Calculated properties

Ta2CAs (P63/mmc, No. 194) by DFT-r2SCAN => min. plasma freq. over all directions 5.23 eV, largest principal plasma frequency 6.07 eV, Fermi velocity (RMS average) 7.73 10⁵ m/s, ρλ figure of merit 12.8 10⁻¹⁶ Ω m², ρ × λ (best axis) 11.2 10⁻¹⁶ Ω m², resistivity–mean free path product along the least favorable axis 13.7 10⁻¹⁶ Ω m²
marcasite-type CuSe2 by DFT-r2SCAN => min. plasma freq. over all directions 4.22 eV, largest principal plasma frequency 5.28 eV, Fermi velocity (RMS average) 6.00 10⁵ m/s, ρλ figure of merit 13.6 10⁻¹⁶ Ω m², ρ × λ (best axis) 11.2 10⁻¹⁶ Ω m², resistivity–mean free path product along the least favorable axis 16.2 10⁻¹⁶ Ω m²
HfSb2 (P4/nmm, No. 129) by DFT-r2SCAN => min. plasma freq. over all directions 2.24 eV, largest principal plasma frequency 4.96 eV, Fermi velocity (RMS average) 6.58 10⁵ m/s, ρλ figure of merit 19.2 10⁻¹⁶ Ω m², ρ × λ (best axis) 14.6 10⁻¹⁶ Ω m², resistivity–mean free path product along the least favorable axis 51.4 10⁻¹⁶ Ω m²
AcAgBi2 (P4/nmm) by r²SCAN+rVV10 => min. plasma freq. over all directions 1.27 eV, largest principal plasma frequency 5.60 eV, Fermi velocity (RMS average) 8.40 10⁵ m/s, ρλ figure of merit 24.9 10⁻¹⁶ Ω m², ρ × λ (best axis) 17.7 10⁻¹⁶ Ω m², resistivity–mean free path product along the least favorable axis 132.4 10⁻¹⁶ Ω m²
CsP2 (P21/m, No. 11) by DFT-r2SCAN => min. plasma freq. over all directions 0.23 eV, largest principal plasma frequency 3.17 eV, Fermi velocity (RMS average) 4.87 10⁵ m/s, ρλ figure of merit 77.1 10⁻¹⁶ Ω m², ρ × λ (best axis) 26.5 10⁻¹⁶ Ω m², current spin polarisation (positive for majority spin) 0.0 %